formula  space group  system  functional  remark  result
orthorhombic W2TiMoSe8  Pmm2  -  r²SCAN+rVV10  -  DOS within ~0.4 eV of EF 0.296 states/eV per atom
rhombohedral PdNi2Si4(10-11) slab  R-3m  12.6 Å thick layer  HSE06  -  electron work function 4.84 eV
monoclinic MgSnP2O8  C2/m  substitutional Ge impurity at the P site, substituted fraction x = 1/6  PBEsol  -  net spin magnetization integrated over the cell 1 Bohr magnetons; largest local spin magnetic moment μ_spin 0.493 Bohr magnetons
tetragonal BaSr3Ca2Tc2O12  P-4  -  PBEsol  -  formation enthalpy -2.49 eV/atom
orthorhombic TiI2O7  Cmc21  neutral I vacancy, 40-site supercell  r2SCAN  -  net spin magnetization integrated over the cell 1 Bohr magnetons; largest local spin magnetic moment μ_spin 0.331 Bohr magnetons
RbScO2  I-42d  (110) surface, 10.5 Å film  HSE06  -  E_vac − E_VBM 5.17 eV
cubic TaRhCu4  F-43m  -  PBEsol  -  Poisson's ratio νH in the Hill approximation 0.316
orthorhombic MgHg2SSe2(010) slab  Cmc21  10.9 Å thick layer  HSE06  -  computed band gap 1.82 eV
tetragonal Ca2Pt2Pd2P3  I-4m2  -  PBEsol  -  formation enthalpy -1.00 eV/atom
CaLa5S8  I-4  neutral S interstitial, 28-atom cell, from the pure elements  PET-OMat-S (machine-learned potential)  -  defect formation enthalpy ΔHf 0.82 eV
tetragonal FrAuCl3  I4/mmm  substitutional Te impurity at the Cl site (site 1 of 2), substituted fraction x = 1/24  HSE06  doubtful: it includes the strain energy of another functional's geometry  ΔE_sub 2.55 eV
hexagonal TaMoN2  P-6m2  -  PBEsol+DMFT  -  maximum long-time d-shell magnetic moment in the paramagnetic phase 0.079 Bohr magnetons; maximum instantaneous local moment of a d shell 1.663 Bohr magnetons; m*/m_band 1.076
trigonal ordered CdS0.5Se0.5  P3m1  -  r2SCAN  -  formation enthalpy -0.77 eV/atom
MgCd2Zn5O8  Pm  neutral Cd-on-Zn antisite (site 5 of 5), 32-atom cell, from the pure elements  PET-OMat-S+D3(BJ) (machine-learned potential)  -  defect formation enthalpy ΔHf 0.95 eV
tetragonal NaGaO2(110) slab  I-42d  7.3 Å thick layer  SCAN  doubtful: it includes the strain energy of another functional's geometry  γ_surf 1.26 J m-2
tetragonal IrAl5  I4/mcm  neutral interstitial H, 24-atom supercell, Ir-rich conditions  r²SCAN-L  doubtful: it includes the strain energy of another functional's geometry  defect formation enthalpy ΔHf 0.08 eV